Simulation summary

Within PET-OMAD-S (machine-learned potential), NbRuN2 [Pmm2, No. 25] is found to have a formation energy from the elements of -0.39 eV/atom.

Within PBE, Ti3YLa2O9 [P-3m1, No. 164] is found to have a formation energy from the elements of -3.13 eV/atom.